{"formula": "TiN(111), with a full layer of O in the places of the next N, and H on one O in three", "case": "etch step *Ti + *OH + HF(g) → *Ti-F + H2O(g) (HF turning OH into H2O), surface unit cell of 0.93 nm²", "xc": "r2SCAN+rVV10", "interatomic Ti-F distance in the activated complex (bond made by the reaction) [Å]": 1.96, "interatomic O-H distance in the activated complex (bond made by the reaction) [Å]": 1.02, "F-H separation at the saddle point (bond broken in the reaction) [Å]": 1.32, "O–Ti separation at the saddle point (shortest of 3 bonds broken in the reaction) [Å]": 2.11, "O–Ti separation at the saddle point (longest of 3 bonds broken in the reaction) [Å]": 3.31, "minimum possible magnitude of the TS imaginary frequency [cm^-1]": 131}
{"formula": "fluorinated anatase TiO2(101), with 5.2 terminal F and 5.2 bridging F per nm²", "case": "etch step *TiF2 + *O + HF(g) + H2O(g) → *TiF2-F + *O-H + H2O(g) (HF splitting its H-F bond over TiF2 and O, with H2O as the proton's relay), surface unit cell of 1.16 nm²", "xc": "r2SCAN+rVV10", "remark": "the saddle covers only a later part of the step", "interatomic Ti-F distance in the activated complex (bond made by the reaction) [Å]": 1.99, "O-H distance at the transition state (a bond that the reaction forms, shorter of two) [Å]": 0.98, "O-H distance at the transition state (a bond that the reaction forms, longer of two) [Å]": 1.51, "F-H separation at the saddle point (bond broken in the reaction) [Å]": 3.56, "O-H separation at the saddle point (bond broken in the reaction) [Å]": 1.05, "minimum possible magnitude of the TS imaginary frequency [cm^-1]": 66}
{"formula": "Ti(0001) with 7.6 F per nm² on its terrace", "case": "etch step *TiF + *F → TiF2(g) (the Ti is an adatom, and takes F from the terrace), 1.19 nm² cell", "xc": "r2SCAN+rVV10", "remark": "r2SCAN+rVV10's magnetism here may be an artefact", "interatomic Ti-F distance in the activated complex (bond made by the reaction) [Å]": 2.60, "Ti-F distance at the transition state, a bond that the reaction breaks, shorter of two [Å]": 2.08, "r‡(Ti-F), longer of two cleaved bonds [Å]": 3.05, "minimum possible magnitude of the TS imaginary frequency [cm^-1]": 168}